crystal	space group	method	volume per atom [Å³ per atom]
KNbTe2	P63/mmc	optB86b-vdW	27.8
LiPr2Ni2	P4/mbm	r2SCAN meta-GGA	21.9
Hf2O3Te	Pca21	r2SCAN+rVV10	15.4
Gd2YO3ClF2	P-3m1	r2SCAN+rVV10	15.6
LiSc12(NH)(NH2)5F30	P1	r2SCAN meta-GGA	12.2
Fe5Pt3	Cmmm	r2SCAN meta-GGA	13.6
Y5Rh2Bi	I4/mcm	r2SCAN meta-GGA	25.9
CuInPb2	I4/mcm	r2SCAN meta-GGA	24.4
Mg5Zn3WSi3O17	P1	r2SCAN meta-GGA	11.0
La3CuO3Se2	P4/nmm	r2SCAN meta-GGA	19.6
CsNa2P11	R32	r2SCAN meta-GGA	27.4
Sc2Se2S	Fddd	r2SCAN meta-GGA	23.2
MgZnGaS3Cl	P2/c	HSE06 hybrid DFT	22.3
PrRu2B2	Fddd	r2SCAN meta-GGA	14.9
Cs3Ti8O8N4	P-3m1	r2SCAN meta-GGA	13.1
Ac2O2(CN2)	Cmce	r2SCAN meta-GGA	16.3